Crystal & Space group & System & Method & Remark & Result \\
\hline
Ca(PF6)2 & R-3 & - & r2SCAN & - & density ρ 2.74 g/cm^3; ΔE vs. competing phases 10 meV per atom; cohesive energy per atom 4.38 eV atom⁻¹ \\
rhombohedral Sr$_3$CaZrO$_6$ & R$\bar{3}$c & ion: H, by: interstitial, directions: 1 & r2SCAN (on a learned potential's structures, which DFT didn't relax again where its forces were small, with any size correction from that potential's own relaxations) & - & activation energy for interstitial hydrogen hopping 0.39 eV \\
monoclinic BaCuC & C2/m & (110) face & r2SCAN & perhaps lowered by a distortion & specific surface energy 0.64 J/m2 \\
Au3InBi & Cc & (001) surface & r2SCAN+rVV10 & - & specific surface energy 0.74 J/m2 \\
trigonal Tl$_3$SbO$_3$ & P$\bar{3}$m1 & - & r2SCAN+rVV10 & - & net spin moment 0.00 μB/atom \\
Sr in 700 nm of Ga19In17N36, doped to 1e17 cm⁻³ & - & - & VASP (HSE06 on PBE+U geometries) & - & defect energy level relative to the valence band maximum 0.7932 eV; log10 of the SRH recombination lifetime -9.47 s; open-circuit voltage 1.17 V; log₁₀ J$_d$ -13.8 A/cm² \\
B in −2.3% strained Si(001) in the presence of Sb (Δμ = −0.02 eV) & - & - & our DFT code (r2SCAN) & - & surface energy γ 0.340 J/m2; critical Δμ for surface clearing -1.01 eV; distance from a phase boundary 0.99 eV; segregation energy E$_{seg}$ 0.538 eV \\
rhombohedral lithium antimonate & R$\bar{3}$ & - & r2SCAN & - & net spin moment 0.00 μB/atom \\